First-principles data

- ordered W0.5Mo0.5Te2 (space group C2/m, No. 12), +0.8% uniaxial strain along [001]: rev-vdW-DF2 cell parameter a 28.78 Å, b-axis lattice constant 3.530 Å, unit-cell edge length c 6.174 Å, crystallographic density Dx 8.566 g/cm^3, average nearest-neighbor distance ⟨dNN⟩ 2.734 Å, shortest center-to-vertex distance in the Mo coordination polyhedron 2.732 Å
- AgRuO3 (space group Fd-3m, No. 227), +1.5% uniaxial strain along [111]: DFT-LDA cell parameter a 9.909 Å, crystallographic density Dx 7.018 g/cm^3, average nearest-neighbor distance ⟨dNN⟩ 2.012 Å, longest Ru–X distance (X = first-shell neighbor) 1.916 Å, avg. transverse strain εT -0.423 %